r2SCAN on HSE06 geometries run on monoclinic HfO2, complex formed by a Sr-for-Hf substitution and a S-for-O substitution, charge +1, spin 1/2, on the O site with 3 Hf at a mean 2.08 Å, about C1 symmetry, nucleus: O with 4 Hf at 2.12 to 2.28 Å, 2.8 Å from the atom with the most spin (remark: this charge is never the stable one) finished: quadrupole coupling eQVzz/h of ¹⁷O = -1.01 MHz, net spin on the atom (in its Voronoi cell) = 0.015 electrons
r2SCAN on HSE06 geometries run on monoclinic ZrO2 [P21/c], complex formed by an O-site vacancy and a Si-for-Zr substitution, charge -1, spin 1/2, on the O site with 3 Zr at a mean 2.09 Å, about C1 symmetry, nucleus: O with 3 Zr at 2.06 to 2.12 Å, 2.89 Å from the atom with the most spin finished: quadrupole coupling eQVzz/h of ¹⁷O = 0.95 MHz, net spin on the atom (in its Voronoi cell) = 0.039 electrons
r2SCAN on HSE06 geometries run on theta-Al2O3, complex formed by an O-site vacancy and a Si-for-Al substitution, charge 0, spin 1/2, on the Al site with 4 O at a mean 1.77 Å and the O site with 3 Al at a mean 1.79 Å, about C1 symmetry, nucleus: O with 4 Al at 1.79 to 2.01 Å, 2.01 Å from the atom with the most spin finished: quadrupole coupling eQVzz/h of ¹⁷O = -1.14 MHz, net spin on the atom (in its Voronoi cell) = 0.048 electrons